Calculated properties

B4CaCo (#55) by DFT (r2SCAN) => formation energy from the elements -0.37 eV atom⁻¹
PrRhGe (Pnma) by DFT (r2SCAN) => germanium 4p occupation number per atom 2.8, occupied Ge 4p band centre relative to EF -2.88 eV
Ba2PdZn6 (#164) by DFT (r2SCAN) => electric field gradient Vzz at Ba 0.37 ×10²¹ V/m², barium electric field gradient (EFG) asymmetry parameter 0.00, magnitude of CQ(Ba) 2.11 MHz, position of the highest-frequency peak in the barium NQR spectrum 1.05 MHz, electric field gradient Vzz at Pd 0.88 ×10²¹ V/m², palladium electric field gradient (EFG) asymmetry parameter 0.00
Pt3Si5Sr2 (#72) by DFT (r2SCAN) => small-sphere absorption in water over the 400–700 nm range 20 μm²/μm³, small-sphere absorption in water over the 700–1350 nm range 6.6 μm²/μm³
GaO8V3 (#8) by hybrid DFT (HSE06) => calculated minimum direct energy gap 1.92 eV
AlRh2Si (#63) by DFT (r2SCAN) => bare intraband plasma frequency ħω_p 4.94 eV, minimum unscreened plasma energy over polarizations 3.69 eV, lowest plasmon energy ħω_pl 21.89 eV, solar absorptance at zero transmittance 48 %, daylight transmission at 10 nm thickness 34 %, width of the hyperbolic frequency range 0.00 eV
La3Pt4Sc7 (#12) by DFT (r2SCAN) => small-sphere absorption in water over the 400–700 nm range 23 μm²/μm³, small-sphere absorption in water over the 700–1350 nm range 5.8 μm²/μm³
C12H11N3O7 (#2) by DFT (r2SCAN) => r²SCAN energy gap without spin-orbit interaction 2.15 eV